First-principles data

* ZrIrCuIn (F-43m): optPBE-vdW bulk modulus 148 GPa
* Sn4TiS4Se6 (P3m1): PET-OMat-S+D3(BJ) (machine-learned potential) bulk modulus 37 GPa
* GaSeS (P-1): PET-MAD-S 1.6+D3(BJ) (machine-learned potential) bulk modulus 33 GPa
* LaGa2Sb (P4/mmm): SevenNet-l3i5 (machine-learned potential) bulk modulus 54 GPa
* Li5MnPt6 (Immm): SevenNet-0 (machine-learned potential) (remark: not the ground state) bulk modulus 109 GPa
* Y2Zn2Cu (C2/m), on the lattice of La2Zn2Cu: PET-OMat-S (machine-learned potential) bulk modulus 35 GPa
* Ca2YTe3 (P-3m1): r²SCAN bulk modulus 47 GPa
* Ba4N2BrI (R-3m): MACE-MPA-0 (machine-learned potential) bulk modulus 37 GPa
* Sr2LaNbO6 (C2/m): GGA-PBEsol bulk modulus 132 GPa
* Mn2CoSi3 (Cmmm): PET-OMat-S (machine-learned potential) (remark: not the ground state) bulk modulus 156 GPa
* Sc3PtCu2 (P4/mmm): r²SCAN bulk modulus 110 GPa
* V2Mo3 (R-3m): MACE-MPA-0 (machine-learned potential) bulk modulus 280 GPa